Formula & Space group & Method & Density of states within about 0.4 eV of the Fermi energy [states/eV per atom] & Spin polarization near E$_{F}$ [%] & Maximum spin magnetic moment on a single atom [μ_B] \\
\hline
V$_{2}$AlB$_{2}$ & #65 & WC & 0.859 & 1.74 & 0.347 \\